Calculations on AuLaSSrTe2 [Cmcm, No. 63] (biaxial ε∥ = -1.6%, (001) plane) with PET-OMat-S (machine-learned potential) yield a volume of 28.9 Å³/atom.
Calculations on AsCrS4 [C2/m, No. 12] with rVV10 yield a volume of 19.6 Å³/atom.